r²SCAN gives Li10Hf2MoN8 in P21 a V/N of 9.9 Å³ per atom.
HSE predicts that Cd2ScSbO6 in R3 has a calculated E_g of 3.68 eV.
r2SCAN+rVV10 gives yellow-phase cesium tin iodide an electron band mass of 0.64 m_e.
r2SCAN+rVV10 predicts that SrTe2Cl in Cmcm has a ρ_calc of 5.20 g cm⁻³, an E_hull (compound itself excluded from the hull) of 71 meV atom⁻¹, a cohesive energy of the solid of 3.60 eV atom⁻¹ and an electronic density of states at the Fermi level N(E_F) of 0.16 per eV per atom.
DD-r2SCANH with spin-orbit coupling predicts that PbFCl-type calcium fluorobromide has a calculated E_g of 8.07 eV.
GGA-PBEsol predicts that Y2IrH2 in I4/mmm has an electron-phonon resistivity at 300 K of 8.9 micro-ohm cm.
optB86b-vdW predicts that ordered Hg0.5Zn0.5O in P-4m2 has a calculated E_g of 0.00 eV.
r2SCAN+rVV10 gives Rb2NaScI6 in Fm-3m a magnetic moment per atom of 0.00 μ_B/atom.
an optimally tuned hybrid with spin-orbit coupling gives CdZnSi2O6 in C2/c a calculated E_g of 6.05 eV.
HSE gives In2TeSe2 in Cc a calculated minimum direct band gap of 1.50 eV.
HSE predicts that SrCaNCl in R3m has a calculated minimum direct band gap of 3.18 eV.
the Bethe-Salpeter equation (on r2SCAN's bands) gives Na2Ca2NCl3 in R-3m a first bright exciton energy above S_1 of 67 meV, a total oscillator strength of the first bright excitonic transition of 0.40 per nm³, a polarization-maximized oscillator strength of the lowest bright excitonic transition of 0.6 per nm³ and an E(S_1) − E(T_1) of 39.7 meV.
r²SCAN gives Lu4RuOs in Cmmm a ρ_calc of 11.95 g cm⁻³, an E_hull (compound itself excluded from the hull) of -3 meV atom⁻¹, a cohesive energy of the solid of 5.68 eV atom⁻¹ and an electronic density of states at the Fermi level N(E_F) of 0.37 per eV per atom.
r²SCAN predicts that Na2SrP4O12 in P4/nbm has a formation enthalpy of -2.57 eV atom⁻¹.
Boltzmann equation in PET-OMAD (on a structure that the potential relaxed and DFT didn't) gives HfO2 in Pnma (temperature: 300) a direction-averaged lattice thermal conductivity at room temperature from the phonon BTE with a machine-learning interatomic potential of 13.88 W/m·K. In the lab, HfO2 (phase not stated) shows a thermal conductivity of 1.67 W/(m K) (311 K).
r2SCAN+rVV10 gives W2O2Cl3F in Cm a V/N of 18.2 Å³ per atom.